First-principles data

PBEsol ΔSCF on r2SCAN geometries predicts that a substitutional Re impurity at the Ga site in monoclinic InGaZnO4 (P2/m) (Ga and Zn ordered in rows, charge +4, atom: Zn with 4 O at 1.90 to 2.13 Å, 3.4 Å from the defect) (remark: such values missed their lab check, which had only other elements) has a Zn 2p core-level shift relative to the perfect crystal of 1.52 eV.